Formula & Space group & System & Method & N(E) within ~0.4 eV of E$_{F}$ [states/eV per atom] \\
\hline
HfNiAl$_{5}$ & #123 & Sc substituting for Hf, 1/4 substitution & DFT (r2SCAN) & 0.328 \\
Ir$_{4}$SeO$_{7}$ & #148 & two dopants in close proximity & DFT (r2SCAN) & 0.576 \\